DFT results

formula	symmetry	system	theory	electron affinity χ [eV]
ordered Hg₀.₄Zn₀.₆Te (100) surface	I4̄m2, No. 119	8.8 Å thick	r²SCAN	3.9
Tl2ZrSe3	P21/m	(010) surface, 8.0 Å film	mBEEF	3.5